First-principles data

Q: What does PBEsol give for the (001) surface of TiZnBi [I4/mmm] (13.7 Å film)?
A: The vacuum work function is 4.2 eV.

Task: estimate the LDA result for a slab model of the (010) surface of PtAg3 (about 8 Å thick ({110} on the underlying cubic axes)).
Answer: vacuum work function 4.8 eV

Task: estimate the r²SCAN result for a (100) slab of Mo3Al8 [C2/m] (4.5 Å film).
Answer: vacuum work function 4.0 eV

Task: estimate the PBEsol result for a (010) slab of NiTi [Pnma] (6.1 Å film).
Answer: vacuum work function 4.4 eV

Q: What does PBEsol give for neutral selenium on the tin site (SeSn) in a sheet of Pd5SnSe2 (32-atom cell)?
A: The vacuum work function is 4.7 eV.

Q: What does HSE06 give for a (110) slab of Zr5C2N3 [I4/mmm] (6.9 Å film) (remark: doubtful)?
A: The vacuum work function is 2.6 eV.

Q: What does r2SCAN+D4 give for the (110) surface of Mg4CuO5 [I4/mmm] (8.4 Å film)?
A: The vacuum work function is 3.5 eV.

Q: What does HSE06 give for a (100) slab of BaAg2AlSe4 [I222] (10.4 Å film) (remark: doubtful: a label or description may not fit the structure that was computed)?
A: The vacuum work function is 5.9 eV.

Task: estimate the r²SCAN result for a (11-20) slab of PtPdNi2 [R-3m] (6.7 Å film).
Answer: vacuum work function 4.6 eV

Q: What does r²SCAN give for the (10-10) surface of ScTiIr [P-62m] (15.0 Å film)?
A: The vacuum work function is 3.3 eV.

Q: What does HSE06 give for a (100) slab of Pt5Al [C2/m] (22.9 Å film)?
A: The vacuum work function is 5.4 eV.

Q: What does HSE06 give for a (010) slab of ScInAl2N4 [C2/m] (4.6 Å film) (remark: doubtful: the run may have ended in a false, metastable or unconverged electronic or spin state)?
A: The vacuum work function is 4.3 eV.